GaBPSb in Pmm2 was studied in PBE, where its density of states N(E) averaged over approximately EF ± 0.2 eV equals 0.306 states/eV per atom and its average Fermi velocity equals 8.002 10⁵ m/s.
Within LAK, RuZrTiN3 in P3m1 (same cell size and shape as HfZrTiN3) is found to have a density of states N(E) averaged over approximately EF ± 0.2 eV of 0.451 states/eV per atom.